First-principles data

Within PBE+D3(BJ), AuAgSn₂ (space group Pmma) (remark: doubtful: it includes the strain energy of another functional's geometry) is found to have a formation energy of -0.1 eV per atom.
Within PBEsol, AgPtCuAl (space group P4/mmm) (1 + 1 superlattice) (remark: doubtful: it includes the strain energy of another functional's geometry) is found to have a formation energy of -0.4 eV per atom.
InAlSbAs (space group Pmm2) was studied in SevenNet-0 (machine-learned potential), where its formation energy equals -0.2 eV per atom.
PdPb₄ (space group Ccce) was studied in PBE, where its formation energy equals -0.1 eV per atom.
Sn₂CSi (space group P-4m2) was studied in PBEsol, where its formation energy equals 0.7 eV per atom.
Within PBEsol, PdNiSeTe (space group P3m1) is found to have a formation energy of -0.2 eV per atom.
Within MACE-MPA-0 (machine-learned potential), HgZnSe2 (space group R3m) is found to have a formation energy of -0.4 eV per atom.
Li₂CuAgF₄ (space group P-3m1) (SL with (m, n) = (2, 2)) was studied in PBEsol, where its formation energy equals -1.9 eV per atom.
PdPtSi2 (space group P21/m) (1 + 1 superlattice) was studied in MACE-MPA-0 (machine-learned potential), where its formation energy equals -0.6 eV per atom.
Within LDA, Mo2TeSSe2 (space group R3m) (2 + 2 superlattice) is found to have a formation energy of -0.6 eV per atom.
Within PBEsol, Fe₂Co₂PdPtNi₂ (space group Pmmm) (SL with (m, n) = (1, 1)) is found to have a formation energy of -0.1 eV per atom.
Co₂PdPtNi₂ (space group P3m1) (SL with (m, n) = (2, 2)) was studied in r²SCAN (remark: doubtful: it includes the strain energy of another functional's geometry), where its formation energy equals 0.0 eV per atom.